First-principles data

When monoclinic Hf2ZrC2(10-1) surface [C2/m, No. 12] is calculated with r2SCAN, the surface energy is 2.03 J/m2.

When ZnSiP2 [P-4m2] is calculated with HSE06, the calculated least direct gap is 1.46 eV. In the lab, ZnSiP2 (chalcopyrite, I-42d) shows a smallest direct gap of 2.96 eV (298 K, at Gamma).

When tetragonal Tl2VF5 [P4/mmm, No. 123] is calculated with r2SCAN, the calculated band gap is 1.18 eV.

We ran r2SCAN on monoclinic Hf2FeSi2 [C2/m, No. 12] and found that its volume is 15.7 Å³/atom.

When WMo2O6 [P42/mnm] is calculated with Boltzmann equation in r2SCAN+U (remark: without scattering by spins), the ratio of the lattice thermal conductivity in r2SCAN+U at 300 K in the best direction to that in the worst is 1.12, the lattice thermal conductivity in r2SCAN+U at 300 K in the worst direction is 24.01 W/(m K) and the mean lattice thermal conductivity at 300 K by the Boltzmann equation in r2SCAN+U is 25.87 W/(m K).

We ran r2SCAN with the gap of HSE06, with independent particles on orthorhombic TmMn2O5 [Pbam, No. 55] (gap: HSE06, wavelength: 193, period: 100, width: 30, height: 100) and found that its film's refractive index n at 193 nm is 2.27 and its film's extinction coefficient k at 193 nm is 1.26.

When tetragonal Cs3Cd2F7 [I4/mmm, No. 139] is calculated with PBEsol-1/2, the band gap in PBEsol-1/2 is 6.76 eV.

We ran MPB, on r2SCAN with the gap of HSE06 on trigonal K2Sr2Si2O7 [P-31m, No. 162] and found that its shortest wavelength at which a waveguide's dispersion is anomalous is 638 nm.

We ran DD-r2SCANH with spin-orbit coupling on monoclinic yttrium oxyorthogermanate [C2/c, No. 15] and found that its excess of the least direct gap over the band gap by DD-r2SCANH is 0.00 eV.

When double perovskite Sr2FeSbO6 [P2_1/c, No. 14] (temperature: 300) is calculated with r2SCAN+U (remark: without scattering by spins), the lattice thermal conductivity in its best direction at 300 K by the Boltzmann equation in r2SCAN+U is 3.38 W/(m K), the mean lattice thermal conductivity with one isotope of each element at 300 K by the Boltzmann equation in r2SCAN+U is 2.96 W/(m K), the lattice thermal conductivity along a at 300 K by the Boltzmann equation in r2SCAN+U is 2.93 W/(m K), the lattice thermal conductivity along b at 300 K by the Boltzmann equation in r2SCAN+U is 3.38 W/(m K) and the lattice thermal conductivity along c at 300 K by the Boltzmann equation in r2SCAN+U is 2.56 W/(m K).

We ran r2SCAN on θ-aluminum oxide [C2/m, No. 12] and found that its electronic permittivity by r2SCAN is 2.97. As measured, Al2O3 (phase not stated) has an electronic permittivity of 3.13 (square of refractive index).

We ran r2SCAN on tetragonal Sr3Zr2O7 [I4/mmm, No. 139] and found that its volume is 14.9 Å³/atom.

We ran r2SCAN+rVV10 on Rb2Sb4S7 [P-1] and found that its shear modulus is 7 GPa and its Young's modulus is 18 GPa.

When the (10-1) surface of Nd2IrAg [P21/m] is calculated with PBEsol, the work function is 3.28 eV.

We ran Boltzmann equation in r2SCAN+rVV10 on monoclinic Ag2SiS3 [P2_1/c, No. 14] and found that its mean width of the phonons, as a share of their frequency, at 300 K by the Boltzmann equation in r2SCAN is 13.61 %.

When Cu11V6O26 [P-1] (gap: HSE06, wavelength: 589, thickness: 500) is calculated with r2SCAN+U with independent particles and HSE06's gap, at long wavelengths, the long-wave refractive index by independent particles is 2.19 and the long-wave birefringence by independent particles is 0.137.

When UIrAl [P-62m] is calculated with r2SCAN, the energy of formation is -0.81 eV/atom.

We ran r2SCAN on rhombohedral Sr2Au6Zn3 [R-3c, No. 167] and found that its net moment is 0.00 μB/atom.

We ran r2SCAN on tetragonal Nb2MnB2 [P4/mbm, No. 127] and found that its density is 7.57 g/cm³, its energy above competing phases is 45 meV/atom, its cohesive energy is 6.33 eV/atom and its states at Fermi level is 0.60 per eV per atom.

When rhombohedral Mg4CdS5(11-23) surface [R3m, No. 160] is calculated with r2SCAN (remark: may be polar), the surface energy is 0.77 J/m2.

We ran r2SCAN on monoclinic Li6Cd3In [P2_1/m, No. 11] and found that its net moment is 0.00 μB/atom.

We ran r2SCAN+rVV10 on Zr3WN6 [Ia-3] and found that its energy of formation is -1.45 eV/atom.

We ran r2SCAN on Sc2TcSi2 [P4/mbm] and found that its net moment is 0.00 μB/atom.

When orthorhombic Sr2TmTaO6 [Imm2, No. 44] is calculated with HSE06, the birefringence at 193 nm on HSE06's bands is 0.028 and the refractive index at 193 nm on HSE06's bands is 2.66.